First-principles data

The (211) surface of Dy₂Pd₂In (P4/mbm, #127) was studied in r2SCAN meta-GGA, where its surface energy γ equals 1.19 J/m^2. Within r2SCAN meta-GGA, TlPr₃O₆ (Ia3̄, #206) is found to have a γ_min for Γ-point modes with ω > 50 cm⁻¹ of -0.15, a Grüneisen parameter γ of the highest Γ-point mode of 1.41, a pressure derivative of the highest zone-centre vibrational frequency of 6.11 cm⁻¹ per GPa, a frequency of the highest optical mode at q = 0 neglecting LO–TO splitting of 529 cm^-1, a pressure shift rate dν/dP of the highest-wavenumber Raman band of 5.00 cm⁻¹ per GPa and a bulk modulus from hydrostatic compression of 122 GPa. Ba₄Mg (I4/mmm, #139) was studied in r2SCAN+rVV10, where its calculated energy band gap equals 0.00 eV. Within perturbation theory (r2SCAN), Na₂UTeO₇ (Ama2, #40) is found to have a high-frequency dielectric constant ε_∞ used in the AMSET calculation of 3.7. Li₃BiO₄ (P2/c, #13) was studied in HSE06 hybrid DFT, where its calculated energy band gap equals 3.08 eV. Within HSE06 hybrid DFT, cubic perovskite RbPaO₃ is found to have a calculated energy band gap of 4.97 eV. Within r2SCAN meta-GGA, Mn₇Pt₉ (I4/mmm, #139) is found to have a net magnetization of 0.26 μ_B/atom. Within r2SCAN meta-GGA, Ba3Al2Ge3 (Cmcm) is found to have a formation energy from the elements of -0.59 eV atom⁻¹. Within r2SCAN+U, the (001) surface of inverse spinel NiFe2O4 (Imma) (remark: may be polar) is found to have a surface energy γ of 1.55 J/m^2. Within a thermal average over PBEsol's bands (fitted to HSE06's, with spin-orbit coupling), B1 baria is found to have a conductivity effective mass of holes from the HSE06 band structure of 1.034 m_0. Within r2SCAN meta-GGA, the (130) surface of CuCdGaS₃ (C222₁, #20) is found to have a surface energy γ of 0.50 J/m^2. Within Ziman's formula (on r2SCAN's electron-phonon coupling, with PBEsol's spin-orbit correction), HfIr₂ (Cmmm, #65) (spin-orbit: if heavy) is found to have a d ln ρ_e-ph/dT at T = 300 K (r2SCAN, SOC-corrected where applicable) of 0.353 % per K.